DFT-r2SCAN gives GeTe2O6 (No. 14) a mass per unit volume of 5.10 g/cc, an energy relative to competing phases of -13 meV per atom and a cohesive energy Ec of 4.15 eV atom⁻¹.
DFT-r2SCAN predicts that ZnGa3Sb4 (I-42m) has a net spin moment of 0.0 Bohr magnetons per atom.